Simulation summary

* triclinic InPdNb₃Hf (P1, No. 1): GGA-PBEsol theoretical density 10.50 g/cm³, average distance from each atom to its closest neighbor 2.786 angstrom, length of lattice vector a 5.601 angstrom, lattice parameter b 5.602 angstrom, length of lattice vector c 7.223 angstrom, mean nearest-neighbour (NN) distance of niobium for a coordination number of 14 3.043 angstrom
* rhombohedral PbCdO₃ (R3̄, No. 148), on the lattice of CdSnO3: AK13 (remark: doubtful) direction-averaged optical dielectric constant 5.028, zero-frequency electronic refractive index (directional average) 2.242
* orthorhombic Pb₃BaSbSe₂Br (Immm, No. 71): GGA-PBEsol (remark: doubtful: the cell and its end members may not have kept one structure) enthalpy of mixing ΔH_mix from the I4/mmm end members Ba₄SbSe₂Br and Pb₄SbSe₂Br 17.24 meV atom⁻¹
* tetragonal Ta₄Si₃GeS₄ (I4̄2m, No. 121): rev-vdW-DF2 (remark: doubtful: it includes the strain energy of another functional's geometry) ΔHf -0.65 eV per atom
* beta-Mg₂Si, -1.2% uniaxial strain along [001]: DFT-LDA minimum optical phonon frequency ω_min at the Γ point (imaginary modes negative) 272.9 cm^-1
* hexagonal AuLuSi (P6₃/mmc, No. 194): DFT-LDA calculated bandgap energy 0.00 eV
* monoclinic BiGaCdTe₂Se₂ (C2, No. 5): GGA-PBEsol (remark: doubtful: the cell and its end members may not have kept one structure) enthalpy of mixing ΔH_mix from the C2 end members CdBi₂Te₂Se₂ and CdGa₂Te₂Se₂ 104.7 meV atom⁻¹
* cubic BiAgSrBa (F4̄3m, No. 216): r²SCAN ΔHf -0.75 eV per atom
* orthorhombic PdPtTa₂ (Amm2, No. 38): HSE minimum optical phonon frequency ω_min at the Γ point (imaginary modes negative) 91.24 cm^-1
* tetragonal In₄AgCu (P4/mmm, No. 123): HSE bulk modulus B0 55 GPa
* La2Ir2Pd (C2/m): GGA-PBEsol DOS near EF (about ±0.4 eV) 0.590 states/eV per atom, largest normal-mode wavenumber at the simulation cell's Brillouin-zone center 199.2 cm^-1
* AlB2-type MgB2 (P6/mmm), -3% uniaxial strain along [11-20]: PET-OMAD-S (machine-learned potential) minimum optical phonon frequency ω_min at the Γ point (imaginary modes negative) 329.9 cm^-1
* tetragonal In₃CuSb₂Te₂ (P4̄m2, No. 115): SOGGA V/N 31.7 Å³/atom
* orthorhombic GaSc₂YN₄ (Cmmm, No. 65): HSE calculated smallest direct gap 1.556 eV
* In2SiSTe2 (Fmm2): GGA-PBEsol DOS near EF (about ±0.4 eV) 0.438 states/eV per atom, largest normal-mode wavenumber at the simulation cell's Brillouin-zone center 359.9 cm^-1
* orthorhombic Al₂NiNb (Pmmn, No. 59): GGA-PBEsol DOS near EF (about ±0.2 eV) 0.576 states/eV per atom, G_VRH 75.56 GPa, aggregate Young's modulus Y (VRH) 195.0 GPa, Voigt-Reuss-Hill Poisson ratio ν_VRH 0.290, longitudinal sound velocity vl (polycrystalline) 6.570 km/s, polycrystalline shear wave velocity 3.572 km/s